Simulation summary

| Crystal | Symmetry | Case | Theory | Remark | Result |
|---|---|---|---|---|---|
| Ba2LaBiO6 | C2/m, #12 | -3% uniaxial strain along [010] | HSE06 | - | longest distance from La to its first shell of neighbours 2.392 Å; mean transverse strain 0.873 % |
| CsAgSnCl6 | P312, #149 | - | PET-MAD-S 1.6 (machine-learned potential) | - | volume 34.6 Å³ per atom |
| AgAlSe2 | P-4m2, #115 | +1.2% biaxial strain in the (001) plane | PBEsol on HSE06 bands+SOC | - | electron mobility at 300 K (mean over directions) 616.6 cm²/(V s); electron mobility at 300 K (in the strained plane, on average) 624.0 cm²/(V s); electron mobility at 300 K (normal to the strained plane) 601.9 cm²/(V s); hole mobility at 300 K (mean over directions) 43.79 cm²/(V s); hole mobility at 300 K (in the strained plane, on average) 42.02 cm²/(V s); hole mobility at 300 K (normal to the strained plane) 47.32 cm²/(V s) |
| ordered CdS0.25Se0.75 | Pm, #6 | +1.6% biaxial strain in the (001) plane, other dimensions held | r²SCAN | without LO-TO splitting | highest zone-center phonon 248 cm⁻¹ |